1. WC [P-6m2], Rh migration by the vacancy mechanism, on W's site, paired with a vacancy of W: optB86b-vdW on r2SCAN geometries (remark: not checked against measurements) solute–vacancy binding enthalpy at 0 K (positive when the pair is bound) 0.63 eV
2. GaN (gallium nitride), Li-for-Ga substitution (Li_Ga), charge q = 0, 2S = 2, n_def = 1×10²⁰ cm⁻³, direction-averaged: HSE06 (partly with r2SCAN force constants) + T-matrix and Boltzmann transport (remark: the same calculation in r2SCAN missed its lab check; leaves out scattering by the defect's spin or reorientation; the change in the bonds probably reaches beyond the atoms calculated; from a small supercell, whose images affect the defect strongly; rough, as its distortion may be an artifact of one k-point) phonon thermal conductivity at 200 K 125 W/(m K), phonon thermal conductivity at 400 K 73.0 W/(m K), phonon thermal conductivity at 600 K 54.2 W/(m K)
3. the reaction SiHCl3* → SiHCl2* + Cl* on Ni-terminated δ-Ni2Si(100) (axes b < a < c) precovered with 22.9 Ni per nm², 1.05 nm² cell: optB88-vdW//rev-vdW-DF2 (remark: not checked against measurements; an adsorbed state may be short-lived; it may split as it lands) surface reaction energy ΔE, each adsorbate in its own cell -2.06 eV
4. diamond cubic Si [Fd-3m], Ga on Si's site next to interstitial Fe, net spin 4 μB at charge +1 and 3 μB at charge 0: DD-r2SCAN (remark: such values missed their lab check) E_rel (q = +1, from the q = 0 geometry) 0.07 eV, Huang–Rhys factor in charge state +1, starting from the geometry of charge state 0 4.1, energy of the effective phonon mode at charge +1, 1D configuration coordinate for the +1/0 transition 18 meV, E_rel (q = 0, from the q = +1 geometry) 0.08 eV, Huang–Rhys factor in charge state 0, starting from the geometry of charge state +1 4.4, energy of the effective phonon mode at charge 0, 1D configuration coordinate for the +1/0 transition 19 meV
5. added K atom in a-TeO2, total charge +1, sample mean over the set of cells: r2SCAN (remark: not checked against measurements; a learned potential made the glass; a lower path may be missing) E_m (10 Å, from lowest-energy site) 1.82 eV
6. reaction CoCp2(g) + 2/3 Si3H8(g) → CoSi2(s) + 5 C2H2(g) + 8/3 H2(g): optB88-vdW//rev-vdW-DF2 (remark: this method missed its lab check, putting depositions too far uphill) reaction energy (electronic) 8.20 eV, reaction free energy ΔG(T = 200 °C, p_i = 1 bar for each gas) 3.63 eV, reaction free energy ΔG(T = 300 °C, p_i = 1 bar for each gas) 2.79 eV, reaction free energy ΔG(T = 400 °C, p_i = 1 bar for each gas) 1.93 eV
7. cubic ordered Ga0.25Al0.75P [P-43m, #215], Ce-for-Ga substitution (Ce_Ga), chemically ordered alloy, growth conditions giving the lowest formation energy, Δμ(Ce) = -2.51 eV, Δμ(Ga) = 0 eV with respect to elemental Ce and Ga: r2SCAN with HSE06 band edges (remark: not converged with the cell's size; the defect may not keep this charge in a larger cell; not checked against measurements) formation energy in the +2 charge state with the Fermi level at the valence band maximum 2.68 eV
8. orthorhombic HfO2 (hafnium oxide) [Pca2_1, #29], F–Mg complex (F_O–Mg_Hf), charge 0, spin 1/2, on the O site with 3 Hf at a mean 2.10 Å, about C1 symmetry, nucleus: F with 2 Hf at 2.10 to 2.22 Å and 1 Mg at 2.33 Å, part of the defect, 3.06 Å from the atom with the most spin: HSE06 (remark: this charge is never the stable one; the electron may be partly the host's own) net unpaired spin inside the atomic Voronoi polyhedron 0.001 electrons, atomic p spin population ρ_p (PAW sphere) 0.001 electrons